Calculated properties

compound	method	result
Σ = 5 (310) grain boundary in pure copper	HSE06 (VASP, on a learned potential's structure, mesh ang: 17.5)	grain boundary energy 0.785 J m-2
Σ13(320) GB in Mo	PET-MAD (a learned potential)	grain boundary energy 1.683 J m-2; excess volume ΔV/A 0.151 Å
(11-21)-plane grain boundary in elemental Ru	LDA (VASP, on a learned potential's structure, mesh ang: 45)	grain boundary energy 1.09 J m-2